First-principles data

Crystal  Space group  Functional  Result  observed
CaAl₂P₂  #194  r2SCAN's bands fitted to HSE06's (with spin-orbit coupling)  band gap of the bands used, in HSE06 with spin-orbit coupling 0.84 eV  -
NiZnGa  #194  r2SCAN meta-GGA  volume 12.7 Å³ per atom  -
gallium mononitride (GaN)  -  r2SCAN meta-GGA  lattice thermal conductivity along a at 300 K by the Boltzmann equation in r2SCAN 229.87 W/(m K); lattice thermal conductivity along b at 300 K by the Boltzmann equation in r2SCAN 229.87 W/(m K); lattice thermal conductivity along c at 300 K by the Boltzmann equation in r2SCAN 231.69 W/(m K); free path beyond which half of the heat is carried at 300 K by the Boltzmann equation in r2SCAN 356.3 nm; mean lattice thermal conductivity with one isotope of each element at 300 K by the Boltzmann equation in r2SCAN 315.29 W/(m K); share of the heat-carrying phonons' scattering that is by four-phonon collisions at 300 K by the Boltzmann equation in r2SCAN 5.7 %  thermal conductivity = 2 W/(cm K) (single crystal, 1e+18 carriers per cm³, in the basal plane, 298 K, n-type, laser flash), thermal conductivity = 200 W/(m K) (along c)
MgZnO₂  #156  HSE06 hybrid DFT  formation energy -2.13 eV per atom  -